DFT results

Compound & Symmetry & System & Theory & Remark & Result \\
\hline
Sc$_3$SiSe & P2$_1$/m & (001) facet, 15.1 Å thick layer & r2SCAN & - & avg. NN distance r$_{NN}$ 2.726 Å; height difference between the highest and lowest nuclei in the film 13.25 Å; closest atom–atom distance 2.658 Å \\
VCa$_2$O$_3$ & Immm & neutral antisite vanadium on the calcium sublattice, 36-atom supercell, referenced to the pure elements & r2SCAN+D3(BJ) & - & formation energy 2.3 eV \\
Pb$_2$AlTi$_5$ & I4/mcm & (101) facet, 4.6 Å thick layer & r2SCAN & - & N(E) within ~0.2 eV of E$_F$ 1.282 states/eV per atom \\
Sc$_3$LuCS$_3$ & Amm2 & - & r2SCAN & - & formation energy from the elements -1.9 eV/atom \\
ScLaC & Pmmn & (010) facet, 4.6 Å thick layer & r2SCAN & - & work function Φ 2.3 eV \\
L12 InAg$_3$ & - & silver-site rhodium, site fraction 1/24 & HSE06 & - & substitution energy E$_{sub}$ -0.4 eV \\
InAu$_2$Y & - & (110) surface slab, roughly 7 angstroms thick & PBEsol & - & lattice parameter a 4.869 Å; b lattice parameter 6.885 Å; avg. NN distance r$_{NN}$ 2.948 Å; vertical distance between the top and bottom atoms 4.952 Å \\
CuPd$_2$Ca$_2$ & Immm & - & HISS & - & theoretical E$_g$ 0.0 eV \\
LuSeO3F & P21/m & - & PET-OMat-S (machine-learned potential) & - & mean atomic volume 16 Å^3/atom \\
InAgCd$_2$S$_4$ & Cm & - & PET-MAD-S 1.6 (machine-learned potential) & - & Hill-averaged shear modulus G$_H$ 12.84 GPa; Young's modulus (Voigt–Reuss–Hill average) 35.75 GPa; ν$_H$ 0.392; speed of sound (longitudinal, polycrystalline) 3.886 km s⁻¹; v$_t$ (polycrystal) 1.640 km s⁻¹; Debye temperature from elastic constants 188.7 K \\
Ti2Pt3Ni3 & Pmmm & - & WC & doubtful: the average over energy may be far from the value at the Fermi level itself, and can even change the other way & N(E) within ~0.4 eV of E$_F$ 0.587 states/eV per atom \\
Mo$_4$W$_2$Nb & I4mm & - & PET-OMAD-S (machine-learned potential) & - & stiffness matrix element C44 81.84 GPa; ν$_H$ 0.334; speed of sound (longitudinal, polycrystalline) 5.447 km s⁻¹; v$_t$ (polycrystal) 2.720 km s⁻¹; Debye temperature from elastic constants 362.7 K \\